Simulation summary

[PET-OMat-S (machine-learned potential)] Sr₄TaNbO₉ (P3c1): shear modulus (Hill average) = 40.68 GPa, Young's modulus (Hill average) = 106.8 GPa, elastic constant C11 = 183.0 GPa, elastic constant C12 = 96.18 GPa, elastic constant C13 = 46.14 GPa, elastic constant C33 = 136.0 GPa
[DFT-PBEsol] FeTi₂S₄ (Fd3̄m), under 2 GPa pressure: lattice constant a = 9.799 Å, density = 3.951 g/cm³, mean distance to the nearest neighbour = 2.241 Å, shortest distance from Fe to its first shell of neighbours = 2.168 Å, longest distance from Fe to its first shell of neighbours = 2.169 Å, change in volume = -1.895 % [measured: FeTi2S4 (heideite, C2/m) at ambient pressure: density = 3.95 g/cm³]
[PET-OMat-S (machine-learned potential)] Sc₄CuAuAg₆ (I4mm): bulk modulus = 92 GPa
[MN12-SX] Hf₂NbSe₂Te₄ (P3m1), biaxially strained by +1.5% in the (0001) plane: density of states within about 0.2 eV of the Fermi level = 0.261 states/eV per atom
[DFT (r2SCAN)] Cd2BiSbO6 (R-3): volume = 14 Å³ per atom
[DFT-PBEsol] GeSc₂S₄ (Fmmm) (remark: doubtful: it relaxed to a cell whose proportions differ from the given one's by over 8%): volume = 19 Å³ per atom
[hybrid DFT (HSE06)] PbSrNBr (R3m): calculated smallest direct gap = 2.381 eV, median energy of the optical transitions = 5.680 eV
[PET-OMat-S (machine-learned potential)] Ta₂Ge (I4/mmm): formation energy = -0.1 eV per atom
[SevenNet-l3i5 (machine-learned potential)] Ge₅SSe₃Te (R3m) (remark: doubtful: it relaxed to a cell whose proportions differ from the given one's by over 8%): lowest optical phonon at the zone centre (negative if imaginary) = 24.92 cm⁻¹
[r²SCAN+D3(BJ)] C6H2B2Cl2O4 (P-1): lowest optical phonon at the zone centre (negative if imaginary) = 50.61 cm⁻¹
[vdW-DF] Ca₂PdAu₃In₂ (P3m1), biaxially strained by +2% in the (0001) plane: density of states within about 0.2 eV of the Fermi level = 0.464 states/eV per atom
[evGW0@r²SCAN] Sr3PbS4 (P4/mmm), on the lattice of Sr3CaS4: calculated smallest direct gap = 2.194 eV
[DFT-PBEsol] MoReSe4, sheet, +1% uniaxial strain along a shortest lattice vector, other dimensions held: density of states within about 0.2 eV of the Fermi level = 0.455 states/eV per atom, energy relative to the unstrained cell = 0.943 meV/atom, uniaxial stress, positive in tension = 0.973 N/m
[DFT-PBEsol] MgCd₃Se₂Te₂ (P3m1): bulk modulus = 44 GPa
[DFT-PBEsol] PbHfS₃ (R3̄): median energy of the optical transitions = 3.639 eV
[PET-OMAD-S (machine-learned potential)] TeSe₃O (P1), uniaxial strain ε = +4.5% along [010]: volume = 25 Å³ per atom